Computed values

| formula | space group | method | remark | net magnetic moment [μB/atom] |
|---|---|---|---|---|
| Er2O4Sr | Pnma, no. 62 | hybrid DFT (HSE06) | 4f moments left out | 0.00 |
| Ge3HfPd12 | P4/mmm, no. 123 | DFT (r2SCAN) | - | 0.00 |